Computed values

PBEsol predicts that InGa2Al2B3P8 (space group P2) has a hole mass (harmonic mean over directions) of 0.262 m_e and an energy of mixing from Ga3Al2B3P8 and In3Al2B3P8 in the P222 structure of 3.870 meV/atom.
AM05 predicts that Na3Li2SbO5 (space group Cm) (remark: doubtful) has a hole mass (harmonic mean over directions) of 3.944 m_e.
rVV10 predicts that Ta2W2O11 (space group R-3m) (remark: doubtful) has a hole mass (harmonic mean over directions) of 2.342 m_e.
r2SCAN gives Ba2SrLa4O9 (space group R3) (remark: doubtful) a hole mass (harmonic mean over directions) of 2.840 m_e.